First-principles data

Within HSE, Al₃PdHf₂ in R-3m, no. 166 is found to have a calculated band gap of 0.00 eV.

ZnCuLa₂Si₂ in Amm2, no. 38 was studied in HSEsol, where its calculated band gap equals 0.00 eV.

Within HSE, Na₃HF₂ in Immm, no. 71 is found to have a calculated band gap of 5.88 eV.

MnSr₂O₂Cl₂ in I4/mmm, no. 139 (under uniaxial strain of -0.8% in the [001] direction) was studied in HSE, where its calculated band gap equals 1.45 eV.

BiSbO₃ in Pna2₁, no. 33 was studied in r2SCAN+D4, where its calculated band gap equals 2.86 eV.

Zr₅CN₄ in P-6m2, no. 187 (keeping the Nb₅CN₄ lattice) was studied in HSE, where its calculated band gap equals 0.00 eV.

Within PBEsol+DMFT, RhLu₂MgO₆ in R-3, no. 148 is found to have a calculated band gap of 0.00 eV.

Li5InO4 in P2/m was studied in DD-r2SCANH, where its calculated band gap equals 6.53 eV.

Within HSE, Ag₃SbSe₃ in R3c, no. 161 (keeping the Ag₃SbS₃ lattice) is found to have a calculated band gap of 0.93 eV.

PbZnCu₂S₄ in I-42m, no. 121 was studied in r²SCAN, where its calculated band gap equals 0.00 eV.

Within HSE, GaInAsP in P-4m2, no. 115 is found to have a calculated band gap of 1.16 eV.

Within HSE, AlGa₄P₃As₂ in R3m, no. 160 ((10-10) biaxial strain, ε = +1.5%) is found to have a calculated band gap of 1.90 eV.

NbSnS2Se2 in P-6m2 (at 1 GPa) was studied in HSE06+D3(BJ), where its calculated band gap equals 0.00 eV.

PbN3Cl in P21/m (+1.6% uniaxial strain along [001]) was studied in HSE, where its calculated band gap equals 3.83 eV.

Ru₂ZrSi in Fm-3m, no. 225 (-3% strain along the [001] axis, no transverse cell relaxation) was studied in GW (G0W0@r2SCAN), where its calculated band gap equals 0.46 eV.

TiBa₂LiO₆ in Fm-3m, no. 225 was studied in HSE, where its calculated band gap equals 0.00 eV.